DFT results

crystal & system & theory & remark & initial-state O 1s core-level binding energy shift relative to the O average in the defect-free film [eV] & initial-state O 1s core-level binding energy shift relative to the same atom in the defect-free structure [eV] \\
\hline
amorphous InGaZnO$_4$ generated with a cooling rate of 3 K/ps & O atom (bonded to 1 Ga and 3 Zn; 3.48 Å from the defect) at interstitial H (charge +1; as a hydroxyl; nearest metals Ga at 2.3 Å, Zn at 2.4 Å, Zn at 2.5 Å, Ga at 2.6 Å and Zn at 3.2 Å) & r2SCAN & not checked against measurements; a learned potential made the glass; without the cell's charged background, about 0.2 eV higher per unit of positive charge; with the core hole its sign may differ & 0.08 & -0.04 \\